According to RPBE//rev-vdW-DF2, the reaction SiI3CH3* → CH3* + SiI3* on Si-terminated hexagonal MoSi2(10-11) (remark: the reactant is unbound in this method, so this means little) has a reaction barrier measured from the adsorbed reactant of 1.59 eV.
According to RPBE//rev-vdW-DF2, SiF2N(CH3)2(a) → N(CH3)2(a) + SiF2(a), CoSi2(110), Co/Si termination (remark: the saddle has no imaginary mode on a rigid slab) has a reaction barrier measured from the adsorbed reactant of 0.69 eV.
At the RPBE//rev-vdW-DF2 level, the HCOOH* → HCOO* + H* step on the (211) facet of Ir precovered with 1.6 hfac per nm² (1.82 nm² cell, hfac: hexafluoroacetylacetonate) shows a reaction barrier measured from the adsorbed reactant of 0.33 eV and an Ea,rev (from separately adsorbed products) of 1.11 eV.
According to optB88-vdW//rev-vdW-DF2, SiH3CH3(ads) → SiH2CH3(ads) + H(ads) on iPr-dad-precovered (0.6 nm⁻²) Co/Si-terminated CoSi(100) (1.56 nm² cell, iPr-dad: 1,4-diisopropyl-1,4-diazabutadiene) (remark: the same calculation in rev-vdW-DF2 missed its lab check on clean surfaces' barriers; an adsorbed state may be short-lived; it may split as it lands) has a reaction barrier measured from the adsorbed reactant of 0.26 eV.